According to HSE06 hybrid DFT, PbSnTi$_6$ in P$\bar{3}$, No. 147 (superlattice with a 3 + 3 repeat) has a volume of 18 Å³/atom.
According to BEEF-vdW, Ba2SrMgSe4 in P2/m (remark: doubtful: it includes the strain energy of another functional's geometry) has a formation energy of -1.8 eV/atom.
According to GGA-PBEsol, WVB$_4$ in Pmmm, No. 47 (superlattice with a 1 + 1 repeat) has a density of states within about 0.4 eV of the Fermi level of 0.461 states/eV per atom, a shear modulus (Hill average) of 201.5 GPa, a Young's modulus (Hill average) of 500.3 GPa, a Poisson's ratio (Hill average) of 0.241, a longitudinal speed of sound in a polycrystal of 7.938 km/s and a transverse speed of sound in a polycrystal of 4.635 km/s.
According to LAK, Fe2CoGe in F-43m (remark: doubtful: it includes the strain energy of another functional's geometry) has a formation energy of 0.0 eV/atom.